Simulation summary

zinc-blende Si0.5Ge0.5, (P_Ge–Sb_Si) defect complex, an ordered alloy, charge +1, spin 1/2, about C3v symmetry, nucleus: Sb with 3 Ge at 2.61 Å and 1 P at 2.76 Å, part of the defect, 2.76 Å from the atom with the most spin; DFT-HSE06 (remark: the isotropic part lacks core polarization); antimony-121 hyperfine interaction tensor eigenvalue of least magnitude: 2910 MHz; intermediate-magnitude principal value of the ¹²¹Sb hyperfine tensor: 2910 MHz; ¹²¹Sb principal hyperfine coupling constant of largest magnitude: 3287 MHz